Formula; System; Functional; ²⁷Al C_Q [MHz]; Voronoi atomic spin population ρ [electrons]
wurtzite AlN; V(N)–Ga(Al) complex, charge 0, spin 1/2, about C1 symmetry, nucleus: Al with 3 N at 1.88 to 1.91 Å, 3.09 Å from the atom with the most spin; PBEsol on HSE06 geometries; 9.08; 0.119